DFT results

With GGA-PBE, we obtain for a Mg-on-Si substitution (site 6 of 8) in GeSi<sub>4</sub> in No. 8 (1 in 24) a substitutional energy of 2.03 eV.
With PBE+D3(BJ), we obtain for copper nickel iodide (CuNi<sub>3</sub>I<sub>8</sub>) in No. 12 an average spacing between adjacent layers of 6.380 Å.
Calculations on a (11-20)-oriented surface of FePd intermetallic in No. 166 (4.1 Å film) with GGA-PBE yield a magnetic moment of 1.70 μB per atom.
Calculations on a neutral Cr vacancy defect (site 1 of 2) in Cr<sub>2</sub>GeSiTe<sub>6</sub> in No. 146 (30-atom cell, from the pure elements) with MACE-MPA-0 (machine-learned potential) (remark: doubtful: it includes the strain energy of another functional's geometry) yield a defect formation energy of 1.89 eV.
With GGA-PBE, we obtain for the (100) surface of MnFe6 in C2/m (10.1 Å film) (remark: doubtful) a mean NN distance of 2.427 Å, a slab thickness d between the centres of the outermost atoms of 9.305 Å and a shortest interatomic distance of 2.379 Å.
With PBE+D3(BJ), we obtain for cadmium tin sulfide (CdSnS<sub>3</sub>) in No. 160 a formation energy of -0.45 eV atom⁻¹.
Calculations on a (110)-oriented surface of half-Heusler GePtTi (6.3 Å film) with optB88-vdW yield a work function of 4.55 eV.
Calculations on a neutral Ga vacancy defect in gallium aluminum phosphide (GaAlP<sub>2</sub>) in No. 115 (32-atom cell) with GGA-PBEsol (remark: doubtful: the moment doesn't fit the electron count, so bands are partly filled on this k-mesh) yield a total magnetization of the cell of 1.888 Bohr magnetons and a maximum local spin moment of 0.139 Bohr magnetons.